[r2SCAN] hexagonal SrZnOTe (P6_3mc): density of states effective mass for electrons = 0.23 m_0, conduction band effective density of states Nc at 300 K = 2.7e+18 cm⁻³, energy separation between the two lowest conduction bands = 0.46 eV, hole mass = 0.71 m_0, density of states effective mass of holes = 1.5 m_0, valence band effective density of states Nv at 300 K = 4.8e+19 cm⁻³
[r2SCAN] orthorhombic SrAgAsO4 (Cmcm): average Bader volume of Ag = 20.3 Å³, average Bader volume of Sr = 16.7 Å³, average Bader volume of As = 7.7 Å³, average Bader volume of O = 15.4 Å³
[r2SCAN] PdCu2Au (Pmmn): density of states at the Fermi level = 0.27 per eV per atom
[r2SCAN] orthorhombic Zr2Fe3Ga4 (Fmmm): magnetic moment on the zirconium atom = -0.43 μB, magnetic moment on the gallium atom = -0.04 μB
[r²SCAN+U] rhombohedral LiV2O4 (R-3m): V 3d orbital occupancy per atom = 3.0, centroid of the occupied V 3d PDOS (EF = 0) = -3.58 eV, O 2p orbital occupancy per atom = 5.0, centroid of the occupied O 2p PDOS (EF = 0) = -4.66 eV
[r²SCAN+rVV10] Sr4Rh (Cmce): formation energy = -0.14 eV per atom
[r2SCAN] rhombohedral HfPd3 (R-3m): closest Pd–Pd contact distance = 2.77 Å, NN Hf–Pd separation = 2.80 Å
[r²SCAN+rVV10] triclinic C11H10CdN2O5 (P-1): elastic modulus c11 = 26.7 GPa, elastic modulus c12 = 14.5 GPa, elastic modulus c13 = 17.6 GPa, elastic modulus c22 = 23.2 GPa, elastic modulus c23 = 17.0 GPa, elastic modulus c33 = 55.1 GPa
[r2SCAN] Y2Pd4ZnGa3 (P-4m2): volume-normalized absorption cross section of a small nanosphere in water (400–700 nm) = 30 μm²/μm³, volume-normalized absorption cross section of a small nanosphere in water (700–1350 nm) = 4.1 μm²/μm³
[r²SCAN + SOC] tetragonal Li2BaTiS4 (I-42m): valence-band spin-splitting energy = 0.00 meV, spin splitting ΔCB = 0.00 meV
[r2SCAN] hexagonal La2Al (P-62m): mean Bader effective charge QB of La = 0.86 e, mean Bader effective charge QB of Al = -1.71 e
[r2SCAN] orthorhombic LuNi (Pnma): average Bader volume of Lu = 16.0 Å³, average Bader volume of Ni = 20.9 Å³
[r2SCAN] monoclinic molybdenum diphosphide (C2/m): elastic modulus c11 = 414 GPa, elastic modulus c12 = 63.2 GPa, elastic modulus c13 = 125 GPa, elastic modulus c22 = 315 GPa, elastic modulus c23 = 104 GPa, elastic modulus c33 = 376 GPa
[r2SCAN] Ba2Pd4Si3 (Cmce): average Bader volume of Ba = 23.6 Å³, average Bader volume of Pd = 20.5 Å³, average Bader volume of Si = 17.4 Å³
[r²SCAN+U] orthorhombic Ag2NiCl4 (Cmmm): theoretical VBM–CBM gap = 1.71 eV
[r²SCAN+rVV10] Tl3Ac2PuS6 (C2/m): cell volume per atom = 29.5 A^3/atom